Simulation summary

Task: estimate the HSE result for a neutral Au vacancy (next to 2 Si) in Ba2Au3Si [Pmm2] (24-atom cell).
Answer: mean density of states in a window of roughly ±0.4 eV centred on E<sub>F</sub> 0.475 states/eV per atom

Q: What does HSE give for Ca<sub>2</sub>MgPd<sub>4</sub>Sb<sub>3</sub> [P-4m2]?
A: The mean density of states in a window of roughly ±0.4 eV centred on E<sub>F</sub> is 0.368 states/eV per atom.

Q: What does PBEsol+SOC give for NpB2 [P6/mmm]?
A: The mean density of states in a window of roughly ±0.4 eV centred on E<sub>F</sub> is 1.037 states/eV per atom, the largest on-site spin moment is 1.337 μ_B and the magnitude of the largest atomic orbital magnetic moment is 0.763 μ_B.

Q: What does r²SCAN give for substitutional mercury on the aluminum site in CsCl-type iron monoaluminide (6.25% Hg) (remark: doubtful: the cells may be in different spin or electronic states, so their differences needn't come from the stated change)?
A: The mean density of states in a window of roughly ±0.4 eV centred on E<sub>F</sub> is 0.889 states/eV per atom and the spin polarization near the Fermi level is -61.72 %.

Task: estimate the DFT-LDA result for substitutional cobalt on the nickel site in MgNiSi [Pnma] (1 in 8).
Answer: mean density of states in a window of roughly ±0.4 eV centred on E<sub>F</sub> 0.368 states/eV per atom

Task: estimate the GGA-PBEsol result for Ni substituting for Ir in La2IrPd [Fm-3m] (1 in 8).
Answer: mean density of states in a window of roughly ±0.4 eV centred on E<sub>F</sub> 0.634 states/eV per atom

Task: estimate the optB88-vdW result for a neutral S-on-Se antisite (site 2 of 7) in Ti2Pt2SSe7 [P3m1] (36-atom cell).
Answer: mean density of states in a window of roughly ±0.4 eV centred on E<sub>F</sub> 0.359 states/eV per atom

Task: estimate the HSEsol result for Ga substituting for Ta (site 1 of 3) in TaSe2 [P-6m2] (25% Ga).
Answer: mean density of states in a window of roughly ±0.4 eV centred on E<sub>F</sub> 0.539 states/eV per atom

Task: estimate the r2SCAN+rVV10 result for a neutral tungsten vacancy in WPd<sub>2</sub> [Immm] (27-atom cell).
Answer: mean density of states in a window of roughly ±0.4 eV centred on E<sub>F</sub> 0.584 states/eV per atom

Task: estimate the OFR2 result for Ir<sub>2</sub>ZnAl [P4/mmm].
Answer: mean density of states in a window of roughly ±0.4 eV centred on E<sub>F</sub> 0.330 states/eV per atom

Task: estimate the r²SCAN result for CoNi<sub>2</sub> [I4<sub>1</sub>/amd].
Answer: mean density of states in a window of roughly ±0.4 eV centred on E<sub>F</sub> 0.960 states/eV per atom, spin polarization near the Fermi level -73.47 % and largest on-site spin moment 2.017 μ_B

Q: What does GGA-PBEsol give for substitutional aluminum on the arsenic site in a sheet of Co<sub>2</sub>AsTe<sub>2</sub> (1 in 7)?
A: The mean density of states in a window of roughly ±0.4 eV centred on E<sub>F</sub> is 0.628 states/eV per atom.